| formula | space group | case | theory | remark | result |
|---|---|---|---|---|---|
| hexagonal zinc sulfide (ZnS) | P63mc | IDB* inversion domain boundary on (11-20), with an in-plane translation away from the ideal structure | r2SCAN | not checked against measurements | fault energy per unit area 182 mJ/m² |
| free pair of neutral molybdenum and bismuth atoms | - | most stable electronic state found within the spin-unrestricted approach | scalar-relativistic r2SCAN | spin-contaminated, so the true ground state's may differ | difference between the numbers of majority- and minority-spin electrons at 0.5 Å 1; difference between the numbers of majority- and minority-spin electrons at 2.2 Å 3; difference between the numbers of majority- and minority-spin electrons at 2.4 Å 3 |
| 4H-SiC(0001), with one H on each top Si atom, after replacing 12.2 H per nm² by F | - | lateral cell area of 0.98 nm² | HSE06//r2SCAN+rVV10 | a rebuilt layer, which a real surface needn't reach; on the hexagonally stacked one of this polytype's two terraces; r2SCAN+rVV10 missed its lab check on level shifts | valence band edge of the top half of the slab, referenced to the vacuum level -9.31 eV; CBM of the slab's upper half vs. vacuum -5.89 eV |
| the gas-phase silylation ZrCl4 + SiH2Cl2 → Zr(SiHCl2)Cl3 + HCl | - | - | transition-state theory with Eckart tunneling on PW6B95-D3(BJ)//ωB97X-D3(BJ) | not checked against measurements | log10 of the high-pressure-limit rate constant (cm³ molecule⁻¹ s⁻¹) at 100 °C -39.4; log10 of the high-pressure-limit rate constant (cm³ molecule⁻¹ s⁻¹) at 200 °C -34.1; log10 of the high-pressure-limit rate constant (cm³ molecule⁻¹ s⁻¹) at 300 °C -30.6; log10 of the high-pressure-limit rate constant (cm³ molecule⁻¹ s⁻¹) at 400 °C -28.1 |
| gaseous ethanol (EtOH) | - | C atom (bonded to 3 H and C), molecule in isolation | r2SCAN ΔSCF on r2SCAN+rVV10 geometries | - | C 1s binding energy (referenced to the vacuum level, calibrated to one measured line) 290.73 eV; ΔBE(C 1s) vs. gas-phase CH4 (reference C bonded to 4 H) -0.11 eV; initial-state contribution to the C 1s core-level shift relative to C bonded to 4 H in gas-phase CH4 0.23 eV; screening contribution to the C 1s binding energy shift with respect to C bound to 4 H atoms in gaseous CH4 -0.34 eV |
| CaSi2 | R-3m | randomly placed Ca vacancies, 6.1 per 100 lattice sites, or 18% of the Ca sites | PBEsol | - | typical Ca–Ca NN distance 3.80 Å; typical dNN(Ca→Si) 2.96 Å; typical Si–Si NN distance 2.36 Å |
| amorphous InGaZnO4 | - | O atom (bonded to 1 In and 3 Ga; 3.16 Å from the defect) at an O vacancy holding two H (charge 0; as two H on metals; the missing O was bonded to 2 In, 1 Ga and 1 Zn; nearest metals In at 2.1 Å, Zn at 2.2 Å, Ga at 2.3 Å, In at 2.6 Å and Zn at 3.0 Å) | r2SCAN | not checked against measurements; a learned potential made the glass; with the core hole its sign may differ | O 1s binding energy shift in the initial-state approximation, relative to the O mean in the pristine film 0.41 eV; O 1s binding energy shift in the initial-state approximation, relative to the same atom without the defect 0.07 eV |
| bond scission of adsorbed CH3N(CH3)CHCN(CH3)CH3 that gives CH3N(CH2)CHCN(CH3)CH3* and H* on cobalt (0001) | - | - | rev-vdW-DF2 | this method missed its lab check | ETS − EIS, with the adsorbed reactant as initial state 0.88 eV |
| the (21-31) twin boundary in AlB2-type TiB2 | - | - | RPBE | not checked against measurements | ideal work of separation 4.52 J/m2 |
| N diffusion along the Σ7(321)[-111] STGB in fcc Rh | - | - | RPBE | the same calculation in r2SCAN missed its lab check | activation energy for diffusion along [-111] (including any defect formation energy) 0.69 eV; activation energy for diffusion along [1-45] (including any defect formation energy) 0.83 eV; minimum activation energy over directions, referenced to bulk diffusion -0.44 eV; activation energy in the easiest direction minus the bulk value, plus the segregation energy -1.29 eV |
| ZrB2 | P6/mmm | neutral B vacancy, removed B referred to the pure element | r2SCAN | not checked against measurements | formation energy E_f 3.2 eV |
| layered hexagonal (held flat) AlN with Zn on 33.3% of the cation sites and V on 16.7% of the cation sites | - | stress-free, one quasi-random Al24Zn16V8N48 cell | HSE06 on r2SCAN+rVV10 geometries | not checked against measurements | VBM position with the wurtzite VBM as zero, anion-aligned -0.30 eV; conduction band minimum relative to that of the wurtzite phase, anion-aligned -0.05 eV |
| rutile TiO2 with 1 Al for Ti and 1 F for O in 8 formula units | - | lowest arrangement found, (110) film clamped to the lattice of RuO2, space group Cm, the ideal rutile cell's axes a ≤ b | r2SCAN+rVV10 | this method missed its lab check; the cell is polar, so this may be a frozen ferroelectric's response; r2SCAN+rVV10 missed a lab check of how strain shifts anatase's soft mode; undoped rutile TiO2 comes out much too soft | soft phonon frequency for polarization along a 65 cm^-1; soft TO mode frequency for E ∥ b 65 cm^-1; frequency of the c-polarised soft phonon 65 cm^-1; fraction of the a-axis ionic permittivity due to the soft mode 0.22; ratio of the soft-mode dielectric strength to the ionic permittivity along b 0.22; c-axis soft-mode contribution normalized to the c-axis ionic dielectric constant 0.11 |
| Fd-3m Si_(1−x)Sb_x with x = 1.56% (7.7×10²⁰ substitutional Sb atoms per cm³) | - | periodic dopants in charge state q = 0, undoped lattice parameters from r2SCAN, w/o SOC | LAK on r2SCAN geometries | the same calculation in HSE06 missed its lab check | Fermi level relative to the valence band maximum 1.341 eV; m*e,opt 0.376 m0; bare free-carrier plasmon energy 1.69 eV |
| Al(hfac)(CH3)2 adsorbed on Cu(111) | - | hfac: hexafluoroacetylacetonate | RPBE//rev-vdW-DF2 | the same calculation in rev-vdW-DF2 missed its lab check | energy of adsorption (negative = exothermic) 0.41 eV; E_f [Al(s)/CH4(g)/H2O(g)/HF(g)/H2(g) references] 11.46 eV |
| free pair of neutral ruthenium and iridium atoms | - | lowest-energy state found, μ > 0 for Ir(δ+) polarity | scalar-relativistic r2SCAN | - | electric dipole moment at an internuclear distance of 0.9 Å -1.99 D; electric dipole moment at an internuclear distance of 1 Å -2.09 D; electric dipole moment at an internuclear distance of 1.1 Å -0.68 D; electric dipole moment at an internuclear distance of 1.2 Å -0.46 D; electric dipole moment at an internuclear distance of 1.3 Å -0.18 D; electric dipole moment at an internuclear distance of 1.4 Å 0.10 D |
| adsorbate-free Mo (110) facet | - | surface Mo atom (bonded to 10 Mo, and to C and 2 O of the adsorbate; 0.1 Å above the adsorbate-free surface's top heavy atom) beside intact adsorbed CO2, adsorbed at an areal density of 0.89/nm² | r2SCAN ΔSCF on r2SCAN+rVV10 geometries | at best metastable, as a reacted form is lower | EB(Mo 3d5/2) (EF = 0, calibrated to one experimental line) 227.93 eV; Mo 3d5/2 BE shift from the substrate signal 0.03 eV; initial-state Mo 3d5/2 chemical shift referenced to the substrate signal 0.14 eV; relaxation contribution to the Mo 3d5/2 chemical shift with respect to the substrate peak -0.11 eV |
| clean (100) surface of silicon with p(2×2) ordering of buckled dimers | - | surface Si atom (bonded to 3 Si, and to Cl of the adsorbate; 0.3 Å below the adsorbate-free surface's top heavy atom; one of 2 alike) beside reacted NbCl5 (split into Cl2Nb (on Si) and 3 × Cl (on Si)), adsorbed at an areal density of 0.85/nm² | r2SCAN+rVV10 | other products may be lower | d_min(Si–Si) 2.35 Å; largest bond length d(Si–Si) 2.43 Å; distance from surface Si to the bonded Cl atom of the adsorbate 2.07 Å |
| Si(OSiH3)(OH)2–OSiH3 + H2O (aqueous Si–O cleavage, SiO2 cluster model) | - | model with 3 extra explicit waters, reacting associatively in pure water | r2SCAN-D4/SMD//B3LYP-D4 | this method missed its lab check | relative Gibbs energy of the pre-reactive complex (25 °C, separated reactants as zero) 6.0 kJ/mol; free energy of intermediate 1 (adduct) at 25 °C with respect to the separated reactants 48.6 kJ/mol; ΔG of the second intermediate vs. separated reactants (adduct, 25 °C) 77.9 kJ/mol; Gibbs free energy of the third intermediate (adduct) relative to the separated reactants at 25 °C 74.2 kJ/mol; Gibbs free energy change from the separated reactants to the product complex at 25 °C 18.4 kJ/mol |
| a-InGaZnO (In:Ga:Zn = 5:1:3) | - | Zn atom (bonded to 4 O; 2.78 Å from the defect) at an O vacancy holding one H (charge -1; as H on metal; the missing O was bonded to 1 Ga and 2 Zn; nearest metals In at 1.6 Å, In at 1.8 Å, Zn at 1.9 Å, Zn at 3.5 Å and In at 3.6 Å) | r2SCAN | such values missed their lab check; a learned potential made the glass; it may ionize in a larger cell; metals trap two of the electrons, and in HSE06 such forms are almost never as stable as charge +1 | C_Q(⁶⁷Zn) 25.6 MHz; electric field gradient asymmetry parameter 0.46 |
| ionizing collision of an electron with a free SiF3(NH3) molecule producing SiF2(NH3) + F⁺ + 2e | - | - | PBE0-D3(BJ)//ωB97X-D3(BJ) | not checked against measurements | minimum energy thermochemically required for the reaction at 0 K 21.70 eV |
| alpha-quartz SiO2 | P3221 | Ge-on-Si substitution (Ge_Si), charge -1, spin 1/2, about C1 symmetry, nucleus: Ge with 4 O at 1.80 to 1.92 Å, part of the defect and with the most spin | HSE06 | a lower, rearranged state exists | e²qQ/h of ⁷³Ge 35.0 MHz; asymmetry parameter η 0.89; ∫(ρ↑ − ρ↓) dV over the atom's Voronoi cell 0.455 electrons; PAW-sphere s spin population of the atom 0.208 electrons; Np↑ − Np↓ in the atom's PAW sphere 0.093 electrons; d contribution to the site's PAW-sphere spin magnetisation 0.014 electrons |
| amorphous Ga-Zn oxide (Ga:Zn = 2:1) | - | Ga atom (bonded to 4 O at 1.83 to 1.90 Å) (the 3rd highest in coupling of 3 such), defect-free, quenched sample 1 | LAK on r2SCAN geometries | such values missed their lab check; a learned potential made the glass | ⁷¹Ga quadrupole coupling C_Q (eQV_zz/h) -20.2 MHz |
| a-InGaZnO (In:Ga:Zn = 4:1:1) | - | O atom (neighbours Zn at 1.93 Å (which has 4 O), In at 2.07 Å (5 O), In at 2.16 Å (5 O); 2.56 Å from the defect) at interstitial H (charge -1; as H on metal; nearest metals In at 1.9 Å, Zn at 2.0 Å, In at 2.0 Å, Ga at 3.2 Å and In at 3.5 Å) | r2SCAN | such values missed their lab check; a learned potential made the glass; usually not the lowest form at this charge; the sign means little, as η is near 1 | ¹⁷O quadrupolar coupling constant C_Q 3.05 MHz; electric field gradient asymmetry parameter 0.91 |